Calculated properties

According to rev-vdW-DF2, the band of the symmetric Si-C stretch of CH3 bonded to Si (one mode per cell) at the reacting site after the step Hf-O-H* + SiMe3(NMe2) → Hf-O-SiMe3* + HNMe2 (earlier: HfCl4 binds at O-H and loses Cl as HCl, then H2O replaces the grafted group's Cl with OH, releasing HCl (three times)) on α-cristobalite SiO2(101) with 4.9 single silanols per nm² (1.6 nm² cell) (remark: such values missed their lab check in r2SCAN+rVV10; another conformer than in r2SCAN+rVV10; the product may have lower forms) has a harmonic vibrational wavenumber ν̃ of 617 cm⁻¹.